Calculated properties

- gaseous Ir(OMe), name: methoxoiridium: G0W0@ωB97X-D3(BJ)//ωB97X-D3(BJ) (remark: not checked against measurements) ionization energy of occupied level 1, counted from the highest, degenerate levels grouped 7.9 eV, ionization energy of occupied level 2, counted from the highest, degenerate levels grouped 8.5 eV, ionization energy of occupied level 3, counted from the highest, degenerate levels grouped 8.7 eV, ionization energy of occupied level 4, counted from the highest, degenerate levels grouped 8.8 eV, ionization energy of occupied level 5, counted from the highest, degenerate levels grouped 9.1 eV, ionization energy of occupied level 6, counted from the highest, degenerate levels grouped 9.6 eV
- gaseous Co(acac)2, name: bis(acetylacetonato)cobalt: G0W0@ωB97X-D3(BJ)//ωB97X-D3(BJ) (remark: not checked against measurements) ionization energy of occupied level 1, counted from the highest, degenerate levels grouped 8.5 eV, ionization energy of occupied level 2, counted from the highest, degenerate levels grouped 8.7 eV, ionization energy of occupied level 3, counted from the highest, degenerate levels grouped 8.7 eV, ionization energy of occupied level 4, counted from the highest, degenerate levels grouped 9.0 eV, ionization energy of occupied level 5, counted from the highest, degenerate levels grouped 9.3 eV, ionization energy of occupied level 6, counted from the highest, degenerate levels grouped 10.1 eV
- gaseous SbOF, name: fluorooxoantimony: G0W0@ωB97X-D3(BJ)//ωB97X-D3(BJ) ionization energy of occupied level 1, counted from the highest, degenerate levels grouped 10.9 eV
- gaseous CFCl3, name: trichlorofluoromethane: G0W0@ωB97X-D3(BJ)//ωB97X-D3(BJ) ionization energy of occupied level 1, counted from the highest, degenerate levels grouped 11.9 eV, ionization energy of occupied level 2, counted from the highest, degenerate levels grouped 12.3 eV, ionization energy of occupied level 3, counted from the highest, degenerate levels grouped 13.1 eV, ionization energy of occupied level 4, counted from the highest, degenerate levels grouped 13.5 eV, ionization energy of occupied level 5, counted from the highest, degenerate levels grouped 15.2 eV, ionization energy of occupied level 6, counted from the highest, degenerate levels grouped 18.4 eV
- gaseous Te(SiH3)Cl, name: chloro(silyl)tellurium: G0W0@ωB97X-D3(BJ)//ωB97X-D3(BJ) ionization energy of occupied level 1, counted from the highest, degenerate levels grouped 8.6 eV
- gaseous LaF2, name: lanthanum difluoride: G0W0@ωB97X-D3(BJ)//ωB97X-D3(BJ) (remark: not checked against measurements) ionization energy of occupied level 1, counted from the highest, degenerate levels grouped 5.9 eV, ionization energy of occupied level 2, counted from the highest, degenerate levels grouped 13.3 eV, ionization energy of occupied level 3, counted from the highest, degenerate levels grouped 13.6 eV, ionization energy of occupied level 4, counted from the highest, degenerate levels grouped 14.0 eV, ionization energy of occupied level 5, counted from the highest, degenerate levels grouped 25.9 eV, ionization energy of occupied level 6, counted from the highest, degenerate levels grouped 26.4 eV
- gaseous InCl2(NEt2), name: dichloro(diethylamido)indium: G0W0@ωB97X-D3(BJ)//ωB97X-D3(BJ) ionization energy of occupied level 1, counted from the highest, degenerate levels grouped 8.7 eV
- gaseous PdI2, name: palladium diiodide: G0W0@ωB97X-D3(BJ)//ωB97X-D3(BJ) (remark: not checked against measurements) ionization energy of occupied level 1, counted from the highest, degenerate levels grouped 8.9 eV, ionization energy of occupied level 2, counted from the highest, degenerate levels grouped 9.1 eV, ionization energy of occupied level 3, counted from the highest, degenerate levels grouped 9.5 eV, ionization energy of occupied level 4, counted from the highest, degenerate levels grouped 9.8 eV, ionization energy of occupied level 5, counted from the highest, degenerate levels grouped 11.0 eV, ionization energy of occupied level 6, counted from the highest, degenerate levels grouped 11.4 eV
- gaseous SnH2(NHMe2), name: (dimethylamine)dihydridotin: G0W0@ωB97X-D3(BJ)//ωB97X-D3(BJ) ionization energy of occupied level 1, counted from the highest, degenerate levels grouped 7.6 eV
- gaseous Rh(acac)3, name: tris(acetylacetonato)rhodium: G0W0@ωB97X-D3(BJ)//ωB97X-D3(BJ) (remark: not checked against measurements) ionization energy of occupied level 1, counted from the highest, degenerate levels grouped 7.9 eV, ionization energy of occupied level 2, counted from the highest, degenerate levels grouped 8.4 eV, ionization energy of occupied level 3, counted from the highest, degenerate levels grouped 8.5 eV, ionization energy of occupied level 4, counted from the highest, degenerate levels grouped 9.1 eV, ionization energy of occupied level 5, counted from the highest, degenerate levels grouped 9.5 eV, ionization energy of occupied level 6, counted from the highest, degenerate levels grouped 10.1 eV
- gaseous ZrF4(NMe3), name: tetrafluoro(trimethylamine)zirconium: G0W0@ωB97X-D3(BJ)//ωB97X-D3(BJ) (remark: not checked against measurements) ionization energy of occupied level 1, counted from the highest, degenerate levels grouped 11.1 eV, ionization energy of occupied level 2, counted from the highest, degenerate levels grouped 13.8 eV, ionization energy of occupied level 3, counted from the highest, degenerate levels grouped 14.0 eV, ionization energy of occupied level 4, counted from the highest, degenerate levels grouped 14.1 eV, ionization energy of occupied level 5, counted from the highest, degenerate levels grouped 14.3 eV, ionization energy of occupied level 6, counted from the highest, degenerate levels grouped 14.6 eV
- gaseous CuCl(OH), name: chloro(hydroxo)copper: G0W0@ωB97X-D3(BJ)//ωB97X-D3(BJ) (remark: not checked against measurements) ionization energy of occupied level 1, counted from the highest, degenerate levels grouped 11.1 eV, ionization energy of occupied level 2, counted from the highest, degenerate levels grouped 11.2 eV, ionization energy of occupied level 3, counted from the highest, degenerate levels grouped 11.3 eV, ionization energy of occupied level 4, counted from the highest, degenerate levels grouped 11.4 eV, ionization energy of occupied level 5, counted from the highest, degenerate levels grouped 11.8 eV, ionization energy of occupied level 6, counted from the highest, degenerate levels grouped 12.1 eV
- gaseous Ru(CO)2(PH3), name: dicarbonyl(phosphine)ruthenium: G0W0@ωB97X-D3(BJ)//ωB97X-D3(BJ) (remark: not checked against measurements) ionization energy of occupied level 1, counted from the highest, degenerate levels grouped 6.7 eV, ionization energy of occupied level 2, counted from the highest, degenerate levels grouped 7.9 eV, ionization energy of occupied level 3, counted from the highest, degenerate levels grouped 8.1 eV, ionization energy of occupied level 4, counted from the highest, degenerate levels grouped 9.2 eV, ionization energy of occupied level 5, counted from the highest, degenerate levels grouped 11.7 eV, ionization energy of occupied level 6, counted from the highest, degenerate levels grouped 14.3 eV
- gaseous V(OH)4, name: tetrahydroxovanadium: G0W0@ωB97X-D3(BJ)//ωB97X-D3(BJ) (remark: not checked against measurements) ionization energy of occupied level 1, counted from the highest, degenerate levels grouped 9.0 eV, ionization energy of occupied level 2, counted from the highest, degenerate levels grouped 11.3 eV, ionization energy of occupied level 3, counted from the highest, degenerate levels grouped 12.1 eV, ionization energy of occupied level 4, counted from the highest, degenerate levels grouped 12.5 eV, ionization energy of occupied level 5, counted from the highest, degenerate levels grouped 12.7 eV, ionization energy of occupied level 6, counted from the highest, degenerate levels grouped 13.1 eV
- gaseous B(CF3)Cl2, name: dichloro(trifluoromethyl)borane: G0W0@ωB97X-D3(BJ)//ωB97X-D3(BJ) ionization energy of occupied level 1, counted from the highest, degenerate levels grouped 12.6 eV, ionization energy of occupied level 2, counted from the highest, degenerate levels grouped 12.6 eV, ionization energy of occupied level 3, counted from the highest, degenerate levels grouped 12.9 eV, ionization energy of occupied level 4, counted from the highest, degenerate levels grouped 14.2 eV, ionization energy of occupied level 5, counted from the highest, degenerate levels grouped 14.7 eV, ionization energy of occupied level 6, counted from the highest, degenerate levels grouped 15.4 eV
- gaseous Mo(MeCp), name: (methylcyclopentadienyl)molybdenum: G0W0@ωB97X-D3(BJ)//ωB97X-D3(BJ) (remark: not checked against measurements) ionization energy of occupied level 1, counted from the highest, degenerate levels grouped 6.1 eV, ionization energy of occupied level 2, counted from the highest, degenerate levels grouped 6.1 eV, ionization energy of occupied level 3, counted from the highest, degenerate levels grouped 7.8 eV, ionization energy of occupied level 4, counted from the highest, degenerate levels grouped 8.0 eV, ionization energy of occupied level 5, counted from the highest, degenerate levels grouped 8.4 eV, ionization energy of occupied level 6, counted from the highest, degenerate levels grouped 8.6 eV